According to G0W0 from r2SCAN, O4Pb2Ti (P42/mbc) (atoms: as cut, against: water) has a calculated band gap by G0W0 of 2.94 eV.
According to DFT-PBEsol, Al2Ir4Si2Sr (P4/mmm) has a shear modulus of 114 GPa and a Young's modulus of 280 GPa.
At the r2SCAN+rVV10 level, ordered Nb2Se0.5S0.5 (P4mm) shows a shear modulus of 56 GPa and a Young's modulus of 139 GPa.
According to DFT-r2SCAN, the (20-21) surface of Au3BaPt2 (P6/mmm) has a surface energy of 1.03 J/m².
According to r2SCAN+rVV10, the (103) surface of KLiAgSbS4 (I-4) has a surface energy of 0.44 J/m².
According to DFT-r2SCAN, Ac4O12Ti3 (P63) has a volume of 13.2 Å³ per atom.
At the r2SCAN+rVV10 level, Ca4InBi (Pmc21) shows a formation energy of -0.70 eV per atom.
According to DFT-r2SCAN, the (31-1) surface of Hf2N3Y2 (C2/m) has a surface energy of 1.32 J/m².
According to r2SCAN+rVV10, the (111) surface of Al2CuRh (Fm-3m) has a work function of 4.40 eV.
At the r2SCAN+rVV10 level, AlLiO8Zn6 (Pmn21) shows a shear modulus of 44 GPa and a Young's modulus of 119 GPa.
According to r2SCAN+rVV10, uranyl sulfate (UO2(SO4)) (C2/m) (remark: with spin-orbit coupling) has an energy above competing phases of 45 meV/atom.
According to DFT-r2SCAN, Ba5O18Pb2SnSrTi3 (P1) has a density of 6.91 g/cm³ and a cohesive energy of 5.60 eV/atom.